Simulation summary

When LaLuO$_3$ perovskite ((001)-oriented film under +2% biaxial strain, space group P21/m, pseudocubic setting with a ≤ b) is calculated with r²SCAN+rVV10 (remark: this method missed its lab check; r2SCAN+rVV10 missed a lab check of how strain shifts anatase's soft mode), the frequency of the soft mode polarized along a is 77 cm⁻¹, the soft-mode frequency along the b axis is 77 cm⁻¹, the soft-mode frequency (E ∥ c) is 126 cm⁻¹, the soft-mode dielectric strength normalised to the sum over all polar phonons (E ∥ a) is 0.14, the fractional soft-mode contribution to ε$_{ion}$ along b is 0.18 and the fraction of the c-axis ionic permittivity due to the soft mode is 0.21.

We ran r²SCAN+rVV10 on rutile-structured TiO$_2$ with 4 aluminum substituted for titanium and 2 missing oxygen atoms per 16 formula units (lowest-energy configuration found, zero stress, space group C2/m, axes of the ideal rutile cell with a ≤ b) (remark: this method missed its lab check; undoped rutile TiO2 comes out much too soft) and found that its frequency of the soft mode polarized along a is 277 cm⁻¹, its soft-mode frequency along the b axis is 222 cm⁻¹, its soft-mode frequency (E ∥ c) is 172 cm⁻¹, its soft-mode dielectric strength normalised to the sum over all polar phonons (E ∥ a) is 0.16, its fractional soft-mode contribution to ε$_{ion}$ along b is 0.11 and its fraction of the c-axis ionic permittivity due to the soft mode is 0.20.

We ran PBEsol on a (110) MgO/BeO superlattice in the rock-salt structure (2/2 stacking of cation planes, fully relaxed cell, P1 symmetry, pseudocubic setting a ≤ b) (remark: the same calculation in r2SCAN+rVV10 missed its lab check; the rock-salt cell is probably only metastable) and found that its frequency of the soft mode polarized along a is 200 cm⁻¹, its soft-mode frequency along the b axis is 364 cm⁻¹, its soft-mode frequency (E ∥ c) is 256 cm⁻¹, its soft-mode dielectric strength normalised to the sum over all polar phonons (E ∥ a) is 0.16, its fractional soft-mode contribution to ε$_{ion}$ along b is 0.10 and its fraction of the c-axis ionic permittivity due to the soft mode is 0.13.

We ran LDA on rutile-type TiO$_2$ with 2 substitutional In on the Ti sublattice and 1 vacancy on the O sublattice per 12-formula-unit cell (lowest-energy configuration found, zero stress, space group Pm, axes of the ideal rutile cell with a ≤ b) (remark: the same calculation in r2SCAN+rVV10 missed its lab check; the rutile cell can't hold a distortion that may lower it; the cell is polar, so this may be a frozen ferroelectric's response; undoped rutile TiO2 comes out much too soft) and found that its frequency of the soft mode polarized along a is 213 cm⁻¹, its soft-mode frequency along the b axis is 213 cm⁻¹, its soft-mode frequency (E ∥ c) is 65 cm⁻¹, its soft-mode dielectric strength normalised to the sum over all polar phonons (E ∥ a) is 0.36, its fractional soft-mode contribution to ε$_{ion}$ along b is 0.36 and its fraction of the c-axis ionic permittivity due to the soft mode is 0.55.

When TiO$_2$:Al,F (rutile, 2 Al_Ti + 2 F_O in 8 f.u.) (lowest-energy config. found, stress = 0, SG Cm, ideal rutile axes, a ≤ b) is calculated with PBEsol (remark: the same calculation in r2SCAN+rVV10 missed its lab check; undoped rutile TiO2 comes out much too soft), the frequency of the soft mode polarized along a is 96 cm⁻¹, the soft-mode frequency along the b axis is 96 cm⁻¹, the soft-mode frequency (E ∥ c) is 142 cm⁻¹, the soft-mode dielectric strength normalised to the sum over all polar phonons (E ∥ a) is 0.24, the fractional soft-mode contribution to ε$_{ion}$ along b is 0.24 and the fraction of the c-axis ionic permittivity due to the soft mode is 0.51.

When Sn-substituted perovskite SrTiO$_3$ (3 Sn on Ti sites per 8 formula units) (SQS, no configurational averaging, zero stress, space group: P1, pseudocubic axes: a ≤ b ≤ c) is calculated with LDA (remark: the same calculation in r2SCAN+rVV10 missed its lab check; functionals disagree on how polar it is; the cell is polar, so this may be a frozen ferroelectric's response; omits the quantum motion that keeps real SrTiO3 non-polar), the frequency of the soft mode polarized along a is 60 cm⁻¹, the soft-mode frequency along the b axis is 60 cm⁻¹, the soft-mode frequency (E ∥ c) is 87 cm⁻¹, the soft-mode dielectric strength normalised to the sum over all polar phonons (E ∥ a) is 0.11, the fractional soft-mode contribution to ε$_{ion}$ along b is 0.33 and the fraction of the c-axis ionic permittivity due to the soft mode is 0.14.

When rutile-type TiO$_2$ with 2 substitutional Al on the Ti sublattice and 1 vacancy on the O sublattice per 8-formula-unit cell (most stable candidate in the search, +1% biaxially strained (100) layer with P1 symmetry, rutile prototype axes) is calculated with PBEsol (remark: the same calculation in r2SCAN+rVV10 missed its lab check; r2SCAN+rVV10 missed a lab check of how strain shifts anatase's soft mode; undoped rutile TiO2 comes out much too soft), the frequency of the soft mode polarized along a is 263 cm⁻¹, the soft-mode frequency along the b axis is 262 cm⁻¹, the soft-mode frequency (E ∥ c) is 124 cm⁻¹, the soft-mode dielectric strength normalised to the sum over all polar phonons (E ∥ a) is 0.22, the fractional soft-mode contribution to ε$_{ion}$ along b is 0.15 and the fraction of the c-axis ionic permittivity due to the soft mode is 0.64.

We ran LDA on rutile TiO2 with 1 Ge for Ti in 8 formula units ((101) film clamped to the lattice of MoO2, space group P1, the ideal rutile cell's axes) (remark: the same calculation in r2SCAN+rVV10 missed its lab check; the cell is polar, so this may be a frozen ferroelectric's response; r2SCAN+rVV10 missed a lab check of how strain shifts anatase's soft mode; undoped rutile TiO2 comes out much too soft) and found that its frequency of the soft mode polarized along a is 47 cm⁻¹, its soft-mode frequency along the b axis is 47 cm⁻¹, its soft-mode frequency (E ∥ c) is 75 cm⁻¹, its soft-mode dielectric strength normalised to the sum over all polar phonons (E ∥ a) is 0.11, its fractional soft-mode contribution to ε$_{ion}$ along b is 0.16 and its fraction of the c-axis ionic permittivity due to the soft mode is 0.21.

We ran PBEsol on Ruddlesden-Popper Sr$_2$TiO$_4$ with 2 La_Sr + 2 Na_Sr in a supercell of 4 formula units (lowest arrangement found, stress-free, space group Cmm2, the ideal Ruddlesden-Popper cell's axes a ≤ b) (remark: the same calculation in r2SCAN+rVV10 missed its lab check) and found that its frequency of the soft mode polarized along a is 146 cm⁻¹, its soft-mode frequency along the b axis is 160 cm⁻¹, its soft-mode frequency (E ∥ c) is 144 cm⁻¹, its soft-mode dielectric strength normalised to the sum over all polar phonons (E ∥ a) is 0.13, its fractional soft-mode contribution to ε$_{ion}$ along b is 0.22 and its fraction of the c-axis ionic permittivity due to the soft mode is 0.12.

We ran PBEsol on SrSnO$_3$ perovskite ((001)-oriented film under -3% biaxial strain, space group I4/mcm, pseudocubic setting with a ≤ b) (remark: the same calculation in r2SCAN+rVV10 missed its lab check; its symmetry isn't settled; r2SCAN+rVV10 missed a lab check of how strain shifts anatase's soft mode) and found that its frequency of the soft mode polarized along a is 135 cm⁻¹, its soft-mode frequency along the b axis is 135 cm⁻¹, its soft-mode frequency (E ∥ c) is 248 cm⁻¹, its soft-mode dielectric strength normalised to the sum over all polar phonons (E ∥ a) is 0.45, its fractional soft-mode contribution to ε$_{ion}$ along b is 0.45 and its fraction of the c-axis ionic permittivity due to the soft mode is 0.86.

When a perovskite cell of 8 SrTiO$_3$ units with co-substitution of 1 Ti by Nb and 1 O by N (lowest-energy configuration found, zero stress, space group P1, pseudocubic axes with a ≤ b ≤ c) is calculated with r²SCAN+rVV10 (remark: this method missed its lab check; the cell is polar, so this may be a frozen ferroelectric's response; omits the quantum motion that keeps real SrTiO3 non-polar), the frequency of the soft mode polarized along a is 37 cm⁻¹, the soft-mode frequency along the b axis is 37 cm⁻¹, the soft-mode frequency (E ∥ c) is 226 cm⁻¹, the soft-mode dielectric strength normalised to the sum over all polar phonons (E ∥ a) is 0.19, the fractional soft-mode contribution to ε$_{ion}$ along b is 0.21 and the fraction of the c-axis ionic permittivity due to the soft mode is 0.37.

We ran r²SCAN+rVV10 on Al-substituted SrHfO$_3$ perovskite (2 Al replacing Hf, 1 O vacancy, 8-f.u. cell) (lowest arrangement found, stress-free, space group Amm2, pseudocubic axes a ≤ b ≤ c) (remark: this method missed its lab check) and found that its frequency of the soft mode polarized along a is 82 cm⁻¹, its soft-mode frequency along the b axis is 82 cm⁻¹, its soft-mode frequency (E ∥ c) is 132 cm⁻¹, its soft-mode dielectric strength normalised to the sum over all polar phonons (E ∥ a) is 0.11, its fractional soft-mode contribution to ε$_{ion}$ along b is 0.11 and its fraction of the c-axis ionic permittivity due to the soft mode is 0.24.

When the Ruddlesden–Popper (RP) compound Sr$_5$Ti$_4$O$_{13}$ ((001) film at -3% biaxial strain, space group Ccce, the ideal Ruddlesden-Popper cell's axes a ≤ b) is calculated with PBEsol (remark: the same calculation in r2SCAN+rVV10 missed its lab check; r2SCAN+rVV10 missed a lab check of how strain shifts anatase's soft mode), the frequency of the soft mode polarized along a is 139 cm⁻¹, the soft-mode frequency along the b axis is 139 cm⁻¹, the soft-mode frequency (E ∥ c) is 101 cm⁻¹, the soft-mode dielectric strength normalised to the sum over all polar phonons (E ∥ a) is 0.11, the fractional soft-mode contribution to ε$_{ion}$ along b is 0.11 and the fraction of the c-axis ionic permittivity due to the soft mode is 0.41.

When TiO$_2$:Ba,F (rutile, 1 Ba_Ti + 2 F_O in 16 f.u.) (space group P1, lowest-energy configuration sampled, fully relaxed at zero pressure, a ≤ b in the parent rutile frame) is calculated with LDA (remark: the same calculation in r2SCAN+rVV10 missed its lab check; the rutile cell is partly reconstructed; the rutile cell can't hold a distortion that may lower it; the cell is polar, so this may be a frozen ferroelectric's response; undoped rutile TiO2 comes out much too soft), the frequency of the soft mode polarized along a is 153 cm⁻¹, the soft-mode frequency along the b axis is 66 cm⁻¹, the soft-mode frequency (E ∥ c) is 66 cm⁻¹, the soft-mode dielectric strength normalised to the sum over all polar phonons (E ∥ a) is 0.13, the fractional soft-mode contribution to ε$_{ion}$ along b is 0.11 and the fraction of the c-axis ionic permittivity due to the soft mode is 0.39.

We ran LDA on Si-substituted perovskite SrHfO$_3$ (1 Si on Hf sites per 8 formula units) (space group R$\bar{3}$, zero stress, pseudocubic axes with a ≤ b ≤ c) (remark: the same calculation in r2SCAN+rVV10 missed its lab check) and found that its frequency of the soft mode polarized along a is 73 cm⁻¹, its soft-mode frequency along the b axis is 73 cm⁻¹, its soft-mode frequency (E ∥ c) is 73 cm⁻¹, its soft-mode dielectric strength normalised to the sum over all polar phonons (E ∥ a) is 0.14, its fractional soft-mode contribution to ε$_{ion}$ along b is 0.14 and its fraction of the c-axis ionic permittivity due to the soft mode is 0.14.

When a superlattice of alternating (001) layers of perovskite SrTiO$_3$ and BaZrO$_3$ (3 and 1 cation planes in turn, stress-free, space group Pc, pseudocubic axes a ≤ b) is calculated with LDA (remark: the same calculation in r2SCAN+rVV10 missed its lab check; the cell is polar, so this may be a frozen ferroelectric's response; omits the quantum motion that keeps real SrTiO3 non-polar), the frequency of the soft mode polarized along a is 135 cm⁻¹, the soft-mode frequency along the b axis is 135 cm⁻¹, the soft-mode frequency (E ∥ c) is 154 cm⁻¹, the soft-mode dielectric strength normalised to the sum over all polar phonons (E ∥ a) is 0.12, the fractional soft-mode contribution to ε$_{ion}$ along b is 0.12 and the fraction of the c-axis ionic permittivity due to the soft mode is 0.33.